Compound & Space group & System & Theory & Remark & Result \\
\hline
amorphous In-Ga-Zn-O (In:Ga:Zn = 2:1:3) & - & O atom (neighbours Ga at 1.87 Å (which has 5 O), Zn at 1.97 Å (4 O), In at 2.18 Å (6 O), In at 2.49 Å (6 O)), undefected host, quenched structure no. 6 & LAK ΔSCF on r2SCAN geometries & not checked against measurements; a learned potential made the glass & core-level O 1s binding-energy shift (relative to its element's mean in the defect-free film) -0.49 eV \\
tetragonal germanium dioxide & - & manganese-on-germanium substitution, charge 0, spin 3/2, about D2h symmetry, nucleus: Ge with 6 O at 1.87 to 1.91 Å, 3.43 Å from the atom with the most spin, mean of 4 alike & HSE06 & - & quadrupole coupling eQVzz/h of ⁷³Ge 17.8 MHz; field-gradient asymmetry η 0.74; net spin on the atom (in its Voronoi cell) 0.002 electrons; net s spin on the atom (in its PAW sphere) 0.001 electrons; net p spin on the atom (in its PAW sphere) 0.001 electrons \\
antimony interstitial in amorphous Ru80P20 & - & relaxed from the largest voids, site-averaged & r²SCAN & a learned potential made the glass & Bader charge of Sb (at the easiest hop's saddle) 0.52 e; Bader volume of Sb (at the easiest hop's saddle) 17.2 Å³; magnetic moment of Sb (at the easiest hop's saddle) 0 μB; distance from Sb to its nearest atom (at the easiest hop's saddle) 2.53 Å \\
fluorine-terminated m-HfO2(001) with a bridging F density of 7.6 nm⁻² & - & C atom (bonded to H and 2 C; one of 5 alike) of intact adsorbed aniline, areal coverage of 0.95 per square nanometer & HSE06 ΔSCF on r2SCAN+rVV10 geometries & not checked against measurements; one of several forms of this termination; the surface is metastable, as it has a lower form & core-level C 1s binding-energy shift (relative to C bonded to H and 2 C in gaseous aniline, a mean over 5 such atoms) 0.25 eV \\
Ru2Al3 & I4/mmm, No. 139 & rhenium diffusion via vacancies, occupying the Al lattice site, associated with a missing Al atom & optB86b-vdW on r2SCAN geometries & not checked against measurements & solute-vacancy binding energy (positive if they attract) 0.40 eV \\
carbon on the silicon site near the interface of nitrided SiO2 on 4H-SiC(11-20) & - & distance to interface 1: 3.7 Å, within 4H-SiC, site coordination: 4 C & r²SCAN & one site in one model; one charge is only metastable; the same calculation in HSE06 missed its lab check & transition level above valence band of 4H-SiC (+1/0) -0.08 eV; transition level above valence band of 4H-SiC (0/-1) 2.61 eV; transition level above valence band of 4H-SiC (-1/-2) 3.03 eV \\
gas-phase ion-pair formation e⁻ + NbCl4(OSiMe3) → NbCl3(OSiMe3)⁺ + Cl⁻ + e⁻ & - & - & PBE0-D3(BJ)//ωB97X-D3(BJ) & not checked against measurements & thermochemical threshold energy at 0 K 6.42 eV \\
gas-phase reaction CoCp2 + SiCl(OSiH3)3 → CoCpCl + Si(OSiH3)3(cyclo[CHCHCHCHCH]) & - & second reactant: a molecular model of a chloride; surface modeled: silica & PW6B95-D3(BJ)//ωB97X-D3(BJ) & not checked against measurements & activation enthalpy at 298 K (from separated reactants, quartet path) 121.5 kJ/mol \\
c-silicon & - & tellurium–vacancy pair, charge 0, spin 1, about C3v symmetry, nucleus: Si with 4 Si at 2.36 Å, 3.95 Å from the atom with the most spin, mean of 3 alike & r2SCAN on HSE06 geometries & the ground state is unsure; the isotropic part lacks core polarization & isotropic ²⁹Si hyperfine coupling a -9.40 MHz; axial ²⁹Si hyperfine coupling b (A∥ = a + 2b) -1.52 MHz \\
gas-phase abstraction Ru(cymene)(chd) + CH3 → Ru(cyclo[C(CH(CH2)(CH3))CHCHC(CH3)CHCH])(chd) + CH4 & - & chd: 1,3-cyclohexadiene, cymene: p-cymene & transition-state theory with Eckart tunneling on PW6B95-D3(BJ)//ωB97X-D3(BJ) & not checked against measurements & log10 of the rate constant in cm³ molecule⁻¹ s⁻¹ (100 °C, high-pressure limit) -18.5; log10 of the rate constant in cm³ molecule⁻¹ s⁻¹ (200 °C, high-pressure limit) -17.6; log10 of the rate constant in cm³ molecule⁻¹ s⁻¹ (300 °C, high-pressure limit) -16.9; log10 of the rate constant in cm³ molecule⁻¹ s⁻¹ (400 °C, high-pressure limit) -16.3 \\
Pca2₁ Hf0.5Zr0.5O2 with 12.5% Ga on cation sites, compensated by vacancies on 3.12% of O sites & - & epitaxially strained to the (111) plane of the polar phase at -2% biaxial strain, in its own lowest-energy orientation, single Hf14Zr14Ga4O62 SQS & HSE06 on r2SCAN+rVV10 geometries & not checked against measurements; the monoclinic phase is strongly distorted; the best-oriented polar phase is strongly distorted & energy relative to the monoclinic film 31.6 meV per formula unit \\
amorphous In-Ga-O with In:Ga = 2:1 & - & Ga atom (neighbours O at 1.81, 1.84 and 1.90 Å; H at 1.66 Å; nearest metal In at 3.06 Å; 1.66 Å from the defect) at an O vacancy holding two H (charge +2; as one H on metal and a hydroxyl; the missing O was bonded to 2 In and 2 Ga; nearest metals Ga at 1.9 Å, In at 2.2 Å, In at 2.3 Å, Ga at 3.3 Å and Ga at 3.5 Å) & r²SCAN & such values missed their lab check; a learned potential made the glass & quadrupole coupling C_Q of ⁷¹Ga -17.3 MHz; field-gradient asymmetry η 0.42 \\
single-atom Al adsorbate on the Rh(100) facet & - & - & r2SCAN+rVV10//rev-vdW-DF2 & the same calculation in rev-vdW-DF2 missed its lab check & formation energy (against Al(s)) -1.83 eV \\
ordinary Si-Si bond close to the interface of SiO2 with Si0.75Ge0.25(001) coherently strained to Si & - & 1.5 Å into the Si0.75Ge0.25 from interface 1, total charge +1, reaction: Si-H-Si → Si-Si + H on a nearby anion & HISS & one path at one site in one model; not checked against measurements & forward barrier 2.04 eV; reverse barrier 1.78 eV; reaction energy (final less initial state) 0.26 eV \\
GeH2(SiH3)–SiH3 + H2O (aqueous Ge–Si cleavage, SiGe cluster model) & - & no-adduct direct mechanism, +1 explicit H2O, neat water & ωB97M-V/C-PCM//B3LYP-D4 & this method missed its lab check; ωB97M-V's barriers for Ge and SiGe are far above those from measured etch rates & Gibbs energy barrier at 25 °C (largest rise from the reactants or any minimum reached first) 210.1 kJ/mol; log10 of the Eyring rate per bond in s⁻¹ (25 °C, in pure water) -24.0 \\
amorphous In-Ga-Zn-O (In:Ga:Zn = 2:3:1) & - & 13 O atoms (those within 4 Å of the defect) at an O vacancy holding one H (charge -1; as H on metal; the missing O was bonded to 1 In, 1 Ga and 1 Zn; nearest metals In at 1.8 Å, Zn at 2.1 Å, Ga at 2.3 Å, In at 3.2 Å and In at 3.3 Å) & r²SCAN & not checked against measurements; a learned potential made the glass; it may ionize in a larger cell; metals trap two of the electrons, and in HSE06 such forms are almost never as stable as charge +1; includes a lasting rearrangement of the glass; without the cell's charged background, about 0.2 eV higher per unit of positive charge & mean initial-state O 1s binding-energy shift (relative to the same atoms without the defect) -0.21 eV \\
Nb2N & P-31m & Mg on Nb's site, rich limits set by the pure elements or spontaneous vacancies, ignoring other compounds & PBEsol on r2SCAN geometries & not checked against measurements & solution energy (Nb-rich, Mg from bulk Mg) 1.28 eV; solution energy (N-rich, Mg from bulk Mg) -0.32 eV \\
HfZrO4 (HZO) & Pc, No. 7 & strontium-on-hafnium substitution complexed with a nitrogen-on-oxygen substitution, polar orthorhombic phase, Hf and Zr in alternate (001) planes, charge +2, spin 1/2, on the O site with 2 Hf and 1 Zr at a mean 2.11 Å, about C1 symmetry, nucleus: Hf with 7 O at 2.01 to 2.35 Å and 1 N at 2.65 Å, 2.65 Å from the atom with the most spin & DD-PBE0 on HSE06 geometries & the isotropic part lacks core polarization & isotropic ¹⁷⁷Hf hyperfine coupling a 3.36 MHz; axial ¹⁷⁷Hf hyperfine coupling b (A∥ = a + 2b) 0.66 MHz \\
gaseous SnMe3(NiPr2) & - & name: (diisopropylamido)trimethyltin & ωB97X-D3(BJ) & - & Sn-C distance (center to ligand) 2.139 Å; Sn-N distance 2.027 Å; smallest C-Sn-C angle 109 degrees; largest C-Sn-C angle 110 degrees; smallest C-Sn-N angle 105 degrees; largest C-Sn-N angle 112 degrees \\
hexagonal MoSi2(10-11), Si termination, with F in a subsurface interstitial site & - & 9.8 F/nm² adlayer (7 per cell), weakest-bound atom placed in its most stable position 2.15 to 4.3 Å beneath the surface, all others adsorbed & rev-vdW-DF2 & metastable, as a structure with a displaced host atom lies lower & vibrational frequency of F in the fixed host (lowest of three modes) 164 cm⁻¹; vibrational frequency of F in the fixed host (middle of three modes) 306 cm⁻¹; vibrational frequency of F in the fixed host (highest of three modes) 414 cm⁻¹ \\
reactant-side complex (gas-phase ligand exchange, Ti(CH3)2I2 + Al(CH3)3 → Ti(CH3)3I + Al(CH3)2I) & - & singlet spin state & ωB97X-D3(BJ) & - & entropy at 298 K and 1 bar relative to the separated reactants -163.4 J/(mol K); total Hirshfeld charge on the first reactant's atoms 0.23 e \\
Ti3SiC2 (titanium silicon carbide) & P63/mmc, No. 194 & beryllium-on-carbon substitution & RPBE on r2SCAN geometries & not checked against measurements & solution energy (against bulk Be and diamond) 3.45 eV \\
HfC & Fm-3m & Ti migration by the interstitial mechanism & r²SCAN & - & Bader charge of Ti (at the transition state) 1.16 e; magnetic moment of Ti (at the transition state) 0.5 μB; relaxation volume (at the transition state) 22.8 Å³; shortest Ti-C distance (at the transition state) 1.93 Å; shortest Ti-Hf distance (at the transition state) 2.23 Å \\
zircon (ZrSiO4) & - & lanthanum-on-zirconium substitution complexed with a fluorine-on-oxygen substitution, charge -1, spin 1/2, about Cs symmetry, nucleus: O with 1 Si at 1.60 Å and 2 Zr at 2.14 to 2.21 Å, 2.14 Å from the atom with the most spin & DD-PBE0 on HSE06 geometries & this charge is never the stable one & isotropic ¹⁷O hyperfine coupling a 6.38 MHz; axial ¹⁷O hyperfine coupling b (A∥ = a + 2b) -2.47 MHz; net spin on the atom (in its Voronoi cell) 0.045 electrons \\